r2SCAN+rVV10 run on Cl2 adsorbed on Si(100)-(2×1), with one H on each dimer atom, coverage 0.85 per nm², intact (remark: at best metastable, as a reacted form is lower in r2SCAN+rVV10) finished: net Bader charge on the adsorbate = -0.10 e, vacuum level shift on adsorption = 0.19 eV
rev-vdW-DF2 run on HCOO adsorbed on Mo(110) already carrying 5.3 Cl adatoms per square nanometre, cell cross-section 1.12 nm^2 (remark: the layer rearranges into a higher form than its reference, and a lower one may exist) finished: net Bader charge on the adsorbate = -0.68 e, work function change on adsorption = -0.21 eV, highest harmonic wavenumber of the adsorbate = 2984 cm-1
r2SCAN+rVV10 run on 2,2,6,6-tetramethyl-3,5-heptanedione (enol) adsorbed on amorphous Si3N4 with 4.3 NH2 and 4.3 NH per nm², coverage 0.43 per nm², intact (remark: one small patch, and a learned potential made the glass; the surface is metastable, as it has a lower form; at best metastable, as a reacted form is lower in r2SCAN+rVV10) finished: net Bader charge on the adsorbate = -0.02 e, vacuum level shift on adsorption = -0.23 eV
rev-vdW-DF2 run on N(CH3)2 adsorbed on Ir(111) precovered with 9.7 F per nm², 1.03 nm² cell finished: net Bader charge on the adsorbate = 0.13 e, work function change on adsorption = -1.14 eV, highest harmonic wavenumber of the adsorbate = 3030 cm-1